Calculations on Zn₃BeSe₄ (space group I4̄2m, #121) with r2SCAN meta-GGA (remark: without LO-TO splitting) yield a maximum zone-center phonon frequency (no LO-TO splitting) of 467 cm-1.

With r2SCAN meta-GGA, we obtain for Ho3CuGeS7 (space group P63) a C11 of 134 GPa, a C12 of 43.2 GPa, a C13 of 56.0 GPa, a C33 of 64.9 GPa and a C44 of 41.1 GPa.

With r2SCAN+rVV10, we obtain for Sr2ZnAsP (space group Cmc21) (at 300 K) a phononic part of the thermal conductivity for heat flow along the crystallographic a axis of 1.4 W/m-K, a lattice thermal conductivity along the b axis of 0.53 W/m-K and a κ_lat (c axis) of 1.0 W/m-K.

With r2SCAN meta-GGA, we obtain for LiCa₃SbO₆ (space group R3̄c, #167) (remark: without LO-TO splitting) a maximum zone-center phonon frequency (no LO-TO splitting) of 716 cm-1.